Calculated properties

| formula | space group | theory | remark | top optical phonon [cm⁻¹] |
|---|---|---|---|---|
| ordered Sc0.5Ga0.5N | P3m1, No. 156 | PET-MAD-S 1.6 (machine-learned potential) | without LO-TO splitting | 644 |
| Cd3SSeTe | P3m1, No. 156 | SevenNet-0 (machine-learned potential) | without LO-TO splitting | 204 |